| formula | case | functional | mean distance from N to 2 Si neighbours (for the defect's N, 64-site cell, one k-point) [Å] | bond length Al-N (at the defect, 64-site cell, one k-point) [Å] |
|---|---|---|---|---|
| diamond cubic Si | aluminum-nitrogen pair (Al_Si–N_Si), charge state -1, Cs symmetry | RPBE at r2SCAN's lattice | 1.832 | 1.967 |